Calculated properties

ZnNi2O4 (No. 74) by DFT (PBEsol) -> cell length a 5.716 Å, cell length b 5.763 Å, cell length c 8.258 Å, ρ 6.025 g/cc, mean nearest-neighbour distance 1.918 Å, minimum first-shell coordination distance d_min of O 1.899 Å
PbSnO2 (No. 129) by PBE+D3(BJ) (remark: without LO-TO splitting) -> top zone-centre optical mode 482 cm-1
yttrium orthochromite (No. 167) by DFT (LDA) -> largest atomic spin magnetic moment 2.463 μ_B [measured: YCrO3 (orthorhombic perovskite, Pnma): ordered moment = 3 μB (for Cr, neutron diffraction)]
InGa3Se4 (Cm) by rev-vdW-DF2 -> m_h* (harmonic average over directions) 0.142 m_e
TiTaMoAl (No. 216) by DFT (PBE) -> lowest q = 0 optical phonon frequency ν_opt (minus sign if imaginary) 156.8 cm-1
ScInBN3 (No. 156) by PET-MAD-S 1.6 (machine-learned potential) -> enthalpy of formation -0.10 eV atom⁻¹
LaBiAl2O6 (No. 125) by LAK -> electron effective mass 0.59 m_e
Pd3IrPt2Ge3 (No. 6), +1.5% biaxial strain in the (010) plane by DFT (r2SCAN) -> cell volume per atom 15.5 Å³ per atom
ZrTa (No. 65) by DFT (r2SCAN) -> mean density of states in a window of roughly ±0.2 eV centred on E_F 1.552 states/eV per atom, Fermi velocity averaged over the Fermi surface 4.325 10⁵ m/s, energy relative to the P-3m1 phase -93.12 meV/atom
magnesium metasilicate ilmenite, -2% uniaxial strain along [0001] by rigid-ion Morse (force field) -> E_strain 3.864 meV/atom, σ (uniaxial, tension positive) -6.715 GPa
TiSSe (No. 156), on the lattice of SnSSe by hybrid DFT (HSE06) -> calculated band gap 0.95 eV
fluorite TiO2 (Fm-3m) by DFT (r2SCAN) -> enthalpy of formation -3.07 eV atom⁻¹ [measured: TiO2 (rutile, P42/mnm): formation enthalpy = -225 kcal/mol (298 K)]
ordered PtNiGe0.5Si0.5 (No. 187) by MACE-MPA-0 (machine-learned potential) -> cell volume per atom 13.3 Å³ per atom
MoSeTe (No. 187) by DFT (LDA) -> m_h* (harmonic average over directions) 0.733 m_e, G_H 39.87 GPa, VRH Young's modulus 95.03 GPa, second-order elastic constant C11 170.6 GPa, second-order elastic constant C12 39.25 GPa
Pb2SbNbO6 (Amm2), +1.2% biaxial strain in the (001) plane by DFT (r2SCAN) -> electron effective mass 0.69 m_e
LuMg3 (Pm-3m) by revPBE -> mean density of states in a window of roughly ±0.2 eV centred on E_F 0.787 states/eV per atom, Fermi velocity averaged over the Fermi surface 5.462 10⁵ m/s